Simulation summary

Crystal  System  Method  Remark  Impurity segregation energy with respect to the substitutional position in bulk Ir (negative = attractive) [eV]
Ru segregated at the Σ9 (114)[1-10] symmetric tilt grain boundary in fcc Ir  substituting for Ir 1.7 Å from the boundary plane, one solute atom per 1.25 nm²  r2SCAN  this method missed its lab check  0.01